LDA (VWN) gives VNb2Mo5 [I4/mmm, No. 139] an average DOS within approximately ±0.2 eV of the Fermi level of 0.529 states/eV per atom.
r²SCAN+SOC gives Ga5N4Sb [R3m, No. 160] (remark: doubtful) an average DOS within approximately ±0.2 eV of the Fermi level of 0.122 states/eV per atom.
rVV10 gives vanadium dioxide [P63mc, No. 186] an average DOS within approximately ±0.2 eV of the Fermi level of 0.677 states/eV per atom, a spin polarization near the Fermi level of 99.93 % and a highest spin moment of any atom of 0.852 Bohr magnetons.
GGA-PBEsol gives RbRaF6 [Pm-3] an average DOS within approximately ±0.2 eV of the Fermi level of 1.383 states/eV per atom, an isotropic shear modulus μ (Hill approximation) of 12.74 GPa, an aggregate Young's modulus Y (VRH) of 33.37 GPa, an elastic stiffness constant C11 of 44.62 GPa, an elastic stiffness constant C12 of 21.59 GPa and an elastic stiffness constant C44 of 13.62 GPa.
DFT-LDA predicts that Sr2Cd3O5 [Immm] (on the lattice of Sr2Zn3O5) has an average DOS within approximately ±0.2 eV of the Fermi level of 0.134 states/eV per atom.
r²SCAN gives Hf3TaNi2 [Fmm2] an average DOS within approximately ±0.2 eV of the Fermi level of 0.812 states/eV per atom, a direction-averaged ωp of 2.729 eV and a direction-averaged resistivity scaling figure of merit (ρ0λ) of 18.59 10⁻¹⁶ Ω m².
r²SCAN gives LaPtSn [P-6m2, No. 187] ((11-20) biaxial strain, ε = -1.2%) an average DOS within approximately ±0.2 eV of the Fermi level of 0.427 states/eV per atom, an average Fermi velocity of 4.919 10⁵ m/s, a total energy per atom referenced to zero strain of 1.715 meV per atom and a direction-averaged in-plane stress σip (positive for tension) of -0.955 GPa.
PBEsol+SOC gives TiAu3 [I4/mmm, No. 139] an average DOS within approximately ±0.2 eV of the Fermi level of 0.782 states/eV per atom and an average Fermi velocity of 3.292 10⁵ m/s.